DFT results

PBEsol gives tetragonal Ti2TaSb (P4/mmm, No. 123) (with the lattice vectors of Ti2TaBi) a N(E) within ~0.2 eV of EF of 0.743 states/eV per atom and an average Fermi velocity of 3.294 10⁵ m/s. rSCAN predicts that tetragonal MgLaSn (P4/nmm, No. 129) has a N(E) within ~0.2 eV of EF of 0.861 states/eV per atom. HSE06 predicts that MgSc2In (Fm-3m) has a N(E) within ~0.2 eV of EF of 0.526 states/eV per atom and an average Fermi velocity of 4.159 10⁵ m/s. r2SCAN+SOC gives monoclinic TiRhZn (C2/c, No. 15) a N(E) within ~0.2 eV of EF of 0.579 states/eV per atom. optB88-vdW predicts that orthorhombic IrCu3Al2 (Cmmm, No. 65) has a N(E) within ~0.2 eV of EF of 0.444 states/eV per atom. PBEsol predicts that tetragonal Tl4H3F (I4/mmm, No. 139) (with the lattice vectors of K4H3F) has a N(E) within ~0.2 eV of EF of 0.170 states/eV per atom. LDA gives tetragonal MnFe2Ni (I4/mmm, No. 139) (+2% equibiaxial strain in (001)) (remark: doubtful) a N(E) within ~0.2 eV of EF of 1.207 states/eV per atom, an average Fermi velocity of 2.236 10⁵ m/s, a DOS spin polarization near EF of -26.66 % and a largest local magnetic moment (spin contribution) of 1.818 Bohr magnetons. HSE06 gives cubic CuAl3 (Pm-3m, No. 221) a N(E) within ~0.2 eV of EF of 0.277 states/eV per atom and an average Fermi velocity of 14.39 10⁵ m/s. HSEsol+SOC predicts that rhombohedral Mg4AuAg2 (R-3m, No. 166) has a N(E) within ~0.2 eV of EF of 0.238 states/eV per atom. OFR2 predicts that HfAs (R3m) has a N(E) within ~0.2 eV of EF of 0.214 states/eV per atom. SCAN+rVV10 predicts that monoclinic Ta2O3 (C2/c, No. 15) has a N(E) within ~0.2 eV of EF of 0.183 states/eV per atom. PBEsol+SOC predicts that Ir2FeNi (I-4m2) has a N(E) within ~0.2 eV of EF of 1.276 states/eV per atom, a largest local magnetic moment (spin contribution) of 2.476 Bohr magnetons and a magnitude of the largest atomic orbital magnetic moment of 0.143 Bohr magnetons.